Computed values

r²SCAN on r²SCAN+rVV10 geometries run on amorphous ZrSiO4, reaction Zr-O + H2O → Zr-OH + H-O of one molecule with one Zr-O bond, at one 2.02 Å bond picked for a low product, with the attacked Zr bonded to 6 O, and the leaving O to 3 Zr at angles of 92° and 159° to the bond (remark: barely checked against measurements; a learned potential made the glass; other bonds change too; probably about 0.2 eV too low, to judge by coupled cluster on molecules; the search is unsure in glasses with a metal; includes the molecule's move from another atom, where it may react more easily; the attacked bond doesn't fully break; a higher saddle may lie on the way) finished: transition-state energy above the molecule's lowest state beside the bond = 1.84 eV
r²SCAN+rVV10 run on a shorted capacitor of polar (Pca21) ZrO2 (001) between W(110) electrodes, 4 cation planes thick, bcc W strained to fit the film, abrupt single-domain model, polarization counted from cubic fluorite, at the interface that the polarization points away from (remark: not checked against measurements) finished: areal density of contacts between oxygen in the film and tungsten in the electrode = 17.5 per nm², shortest O(film)–W(electrode) distance = 2.03 Å, interatomic distance averaged over O(film)···W(electrode) contacts = 2.16 Å, areal density of contacts between zirconium in the film and tungsten in the electrode = 28.8 per nm², shortest Zr(film)–W(electrode) distance = 2.99 Å, interatomic distance averaged over Zr(film)···W(electrode) contacts = 3.47 Å
HSE06+rVV10 on r²SCAN+rVV10 geometries run on 1T-SnS2 monolayer, free-standing, with one top-side S point vacancy and one Al atom (remark: the same calculation in r2SCAN+rVV10 missed its lab check; a site away from the opening is lower) finished: adsorption energy at the most stable site, relative to the isolated atom (positive = bound) = 4.71 eV, most favorable site energy, adatom on the perfect sheet as reference = -1.28 eV
PBEsol on rescaled r²SCAN geometries run on dimolybdenum nitride (I41/amd), free-standing 0.75 nm thick (101) film, atomic layers: 12, termination: Mo on Mo/N (both surfaces), as-cut outer layer spacing: 0.94 Å, temperature: 300 K, current direction: [1-1-1] (remark: not checked against measurements) finished: ballistic conductance per unit width G/W = 5.45 G₀/nm, ballistic conductance per unit cross-sectional area = 0.567 ×10¹⁵ S/m², ballistic G/A as a fraction of the bulk value = 0.615, fraction of bulk conductivity at the same constant scattering time = 0.363
r2SCAN run on wurtzite GaN (P63mc), Al on Ga's site next to interstitial F, charge -1 (remark: such values missed their lab check, which had only other elements) finished: mean initial-state Ga 2p binding energy shift of 2 atoms at 2.4 Å from the defect centre, relative to the pristine crystal = -0.54 eV, mean initial-state Ga 2p binding energy shift of 2 atoms at 2.7 Å from the defect centre, relative to the pristine crystal = -0.34 eV, mean initial-state Ga 2p binding energy shift of 2 atoms at 3.4 Å from the defect centre, relative to the pristine crystal = -0.46 eV, initial-state chemical shift of the gallium 2p binding energy for one atom 3.5 Å from the centre of the defect, referenced to the perfect lattice = -0.34 eV, initial-state chemical shift of the gallium 2p binding energy for one atom 3.6 Å from the centre of the defect, referenced to the perfect lattice = -0.55 eV
rev-vdW-DF2//r²SCAN+rVV10 run on crystalline Al2O3 (R-3c), etch reaction 1/2 Al2O3(s) + 3 HCOOH(g) → Al(HCOO)3(g) + 1.5 H2O(g) (remark: only r2SCAN+rVV10 has a lab check's verdict) finished: overall reaction energy per atom removed = 0.68 eV
B2GP-PLYP-D3(BJ)//ωB97X-D3(BJ) run on the gas-phase dissociative ionization e⁻ + TeMeBr → TeBr + CH3⁺ + 2 e⁻ (remark: not checked against measurements) finished: thermodynamic threshold energy at 0 K = 11.91 eV
r²SCAN on HSE06 geometries run on bixbyite diindium trioxide, F–Mg complex (F_O–Mg_In), charge +1, spin 1/2, on the In site with 6 O at a mean 2.18 Å, about C1 symmetry, nucleus: In with 6 O at 2.14 to 2.19 Å, 2.19 Å from the atom with the most spin (remark: the isotropic part lacks core polarization) finished: A_iso(¹¹⁵In) = -130 MHz, anisotropic ¹¹⁵In hyperfine interaction constant b (A∥ = a + 2b) = -3.34 MHz